{"compound": "Ru", "space_group": "P63/mmc", "system": "under a constant hydrostatic tension of 2 GPa", "method": "GGA-PBEsol", "a-axis length [angstrom]": 2.697, "lattice parameter c [angstrom]": 4.254}